Calculated properties

CdZnTe2 [I-42d], (102) surface
functional: r²SCAN+rVV10
surface energy: 0.40 J m-2

Al7BN8 [Cm]
functional: G₀W₀@r²SCAN
calculated G0W0 band gap: 5.84 eV